zinc blende GaAs (space group F-43m), Na-for-Ga substitution, defect charge of -2 by r²SCAN -> mean Bader charge per atom for 4 As atoms lying 2.6 Å from the defect center -0.79 e, mean Bader charge per atom for 11 Ga atoms lying 4.0 Å from the defect center 0.66 e
CuAu-type In0.5Ga0.5As, complex formed by a C-for-As substitution and a C-for-As substitution, alternating In and Ga (001) planes (real alloy largely random), charge state +2 by r²SCAN (remark: leaves out electrons in basins with no nucleus) -> Bader effective charge of an individual As atom at a distance of 5.4 Å from the defect center -0.69 e, Bader effective charge of an individual Ga atom at a distance of 5.7 Å from the defect center 0.61 e